First-principles data

Within r2SCAN meta-GGA, the (001) surface of Cs3SI in Pnma is found to have a surface energy of 0.1 J/m^2.

Fe3PtB2 in Amm2 was studied in r2SCAN+rVV10, where its enthalpy of formation equals -0.2 eV atom⁻¹.

KMnMoO4F in C2/c was studied in r2SCAN meta-GGA, where its mass per unit volume equals 3.56 g/cm^3, its energy relative to competing phases equals 58 meV atom⁻¹ and its cohesive energy equals 5.07 eV atom⁻¹.

BaLa2MoO6 in P21 (double counting: following, bands: pbesol, kelvin: 600) was studied in PBEsol+DMFT at 600 K, paramagnetic, where its paramagnetic DFT+DMFT gap equals 0.4 eV, its largest long-lived local moment along one axis in paramagnetic DMFT equals 1.77 Bohr magnetons and its maximum instantaneous local moment along a single axis (DMFT) equals 2.13 Bohr magnetons.

Within r2SCAN meta-GGA, ScCo2Ge in Fm-3m is found to have a largest atomic magnetic moment of 1.15 Bohr magnetons, a μ_0M of 0.00 T, an absolute spin polarisation at the Fermi level of 0.00 % and an energy change from FM to the most stable non-FM ordering of -31 meV per magnetic atom.

Th2Mo2O7 in Fd-3m was studied in r2SCAN+U, where its average volume per atom equals 14 Å^3/atom.

Within r2SCAN+rVV10, Pb6Se5 in C2/m is found to have a net spin moment of 0.0 μ_B/atom.

BiCoMn2O6 in Pca21 was studied in r2SCAN+U+rVV10, where its largest atomic magnetic moment equals 3.33 Bohr magnetons, its μ_0M equals 0.43 T and its energy change from FM to the most stable non-FM ordering equals -19 meV per magnetic atom.